an As dangling bond (backed by one As, one Ga and one In) with added NH2 near the interface of Al2O3 on As-terminated In0.5Ga0.5As(001) (0.9 Å into the In0.5Ga0.5As from interface 1, the upper As-terminated (001) face of In0.5Ga0.5As against Al2O3) was studied in HSE06 (remark: one site in one model; the carrier is trapped on other atoms nearby; the site was built around H, so may be tight; a lower structure may be missing; the passivant also bonds to other atoms; its depth differs with its charge; not checked against measurements), where its energy released on binding a free NH2 radical (positive if bound), charge 0 throughout equals 2.84 eV and its ΔEb (positive if bound) relative to a free NH2 radical for EF = E_VBM(In0.5Ga0.5As) equals 2.84 eV.